With HSE06, we obtain for K3CeBr6 in P21/c a sizes of the largest moments within atomic spheres (Ce) of 0.99 μB. With r2SCAN, we obtain for Sr₂AgZn₃Sn₄ in No. 115 a mean interband ε2 from 800 to 2500 nm of 23. Calculations on LaNiRhSnP in P4/nmm with r2SCAN yield a plasma frequency of 4.31 eV, a rms Fermi velocity of 4.64 ×10⁵ m/s, a resistivity times mean free path of 13.6 ×10⁻¹⁶ Ω m², a lowest plasma frequency of 3.59 eV, a highest plasma frequency of 4.63 eV and a resistivity times mean free path along best axis of 12.2 ×10⁻¹⁶ Ω m². With r2SCAN, we obtain for ZrCr₃Ge₂ in No. 194 an energy of formation of -0.23 eV/atom.